{"formula": "Pd2Ge", "sg": "P4/nmm", "xc": "r2SCAN meta-GGA", "plasma frequency [eV]": 3.27, "rms Fermi velocity [×10⁵ m/s]": 5.74, "resistivity times mean free path [×10⁻¹⁶ Ω m²]": 30.2, "lowest plasma frequency [eV]": 2.83, "highest plasma frequency [eV]": 3.47, "resistivity times mean free path along best axis [×10⁻¹⁶ Ω m²]": 26.0}
{"formula": "Ca2Cu4GeSi3", "sg": "P-4m2", "xc": "r2SCAN meta-GGA", "plasma frequency [eV]": 5.90, "rms Fermi velocity [×10⁵ m/s]": 8.13, "resistivity times mean free path [×10⁻¹⁶ Ω m²]": 11.8, "lowest plasma frequency [eV]": 5.30, "highest plasma frequency [eV]": 6.18, "resistivity times mean free path along best axis [×10⁻¹⁶ Ω m²]": 10.6}
{"formula": "Ti5Ga2Sb", "sg": "I4/mcm", "xc": "r2SCAN meta-GGA", "plasma frequency [eV]": 2.30, "rms Fermi velocity [×10⁵ m/s]": 2.14, "resistivity times mean free path [×10⁻¹⁶ Ω m²]": 21.5, "lowest plasma frequency [eV]": 2.17, "highest plasma frequency [eV]": 2.37, "resistivity times mean free path along best axis [×10⁻¹⁶ Ω m²]": 20.3}
{"formula": "CeYbSe3", "sg": "Cmcm", "xc": "r2SCAN+rVV10", "plasma frequency [eV]": 0.47, "rms Fermi velocity [×10⁵ m/s]": 0.34, "resistivity times mean free path [×10⁻¹⁶ Ω m²]": 93.4, "lowest plasma frequency [eV]": 0.31, "highest plasma frequency [eV]": 0.63, "resistivity times mean free path along best axis [×10⁻¹⁶ Ω m²]": 58.7}